GGA-PBEsol gives the (10-10) surface of Zr2AlN in P63/mmc (11.2 Å film) a work function of 3.88 eV.